Calculated properties

r2SCAN meta-GGA gives Cd2Te3O8 (C2/c) (temperature: 300) a lattice thermal conductivity along the most conductive direction at 300 K (BTE, r2SCAN) of 1.90 W m-1 K-1, a directionally averaged lattice thermal conductivity κl at 300 K for a monoisotopic composition (Peierls–Boltzmann equation, r2SCAN) of 1.33 W m-1 K-1, a four-phonon contribution to the total scattering rate of heat-carrying phonons at 300 K (BTE, r2SCAN) of 16.8 %, a thermal-conductivity-weighted median phonon mean free path at 300 K from r2SCAN BTE calculations of 13.9 nm, a BTE-calculated LTC along the a axis at 300 K using r2SCAN of 1.52 W m-1 K-1 and a BTE-calculated b-direction phonon thermal conductivity κph at 300 K in r2SCAN of 1.08 W m-1 K-1.